regular indium-oxygen bond near the interface of amorphous Al₂O₃ on amorphous In₃GaZn₂O₈, 3.3 Å into the amorphous In3GaZn2O8 from interface 2, total charge 0, reaction: among the atoms of In-O + HF, a step that breaks Zn-O and O-H and forms Zn-O, Zn-O and O-H | RPBE (remark: one path at one site in one model; a more direct path may be much lower; not checked against measurements) | energy of the transition state with respect to the neutral site plus free HF 1.02 eV